Simulation summary

When the bilayer with SnSe2 below and SnSSe above, AbC CaB stacking, SnSSe layered Se-Sn-S from the bottom (sites lettered from the bottom, anions in capitals, strained to a common lattice) is calculated with HSE06-D3(BJ) on r²SCAN+rVV10 geometries (remark: not checked against measurements; sensitive to the layer spacing, which this method didn't relax), the energy relative to AbC AbC stacking is 132.02 meV per unit cell.
When the bilayer with HfS2 below and PtSSe above, AbC CaB stacking, PtSSe layered S-Pt-Se from the bottom (sites lettered from the bottom, anions in capitals, strained to a common lattice) is calculated with HSE06-D3(BJ) on r²SCAN+rVV10 geometries (remark: not checked against measurements; sensitive to the layer spacing, which this method didn't relax), the energy relative to AbC AbC stacking is 147.45 meV per unit cell.
We ran optB86b-vdW on a parallel bilayer of MgCl2 on ZrS2 in AbC BcA stacking (sites lettered from the bottom, anions in capitals, strained to a common lattice) (remark: not checked against measurements) and found that its energy relative to AbC AbC stacking is 9.73 meV per unit cell, its interlayer spacing between the facing atomic planes is 3.113 Å, its electrostatic potential step (vacuum above minus below) is 66.2 mV, its interlayer shear mode of rigid layers is 16.3 cm-1 and its interlayer breathing mode of rigid layers is 41.2 cm-1.